gaseous NiMe2(cod)⁻, doublet, anion of: (1,5-cyclooctadiene)dimethylnickel
functional: ωB97X-D3(BJ)
zero-point energy: 6.831 eV

borophosphosilicate glass with three B and two P to 14 Si (modelled as Si28B6P4O75), reaction B-O + H2S → B-SH + H-O of one molecule with one B-O bond, at one 1.37 Å bond picked for a low transition state, with the attacked B bonded to 3 O, and the leaving O to 1 B and 1 Si at an angle of 127° to the bond, before the molecule comes
functional: r2SCAN+rVV10
remark: the glass is a bond-switching model
Bader charge of the attacked B: 2.43 e
Bader charge of the leaving O: -1.62 e

fluorine atom adsorbed on the Si termination of IrSi(011), cell axes with b < a < c, 1.3 F/nm², most stable site
functional: rev-vdW-DF2
height of F above the clean surface's top atoms: 1.79 Å
distance from F to the nearest Si: 1.63 Å
Bader charge of F: -0.84 e

a 2-atom Bi cluster on Ru(0001), with a full layer of H in fcc hollows, unreacted with the surface
functional: RPBE
remark: the same calculation in r2SCAN+rVV10 missed its lab check
energy of the heaped or upright form less the flat-lying form: 1.91 eV